* FeAsO4 (I-4): r²SCAN+U bulk modulus 17 GPa
* KNbV$_2$O$_8$ (Pnma, #62): r²SCAN+rVV10 bulk modulus 74 GPa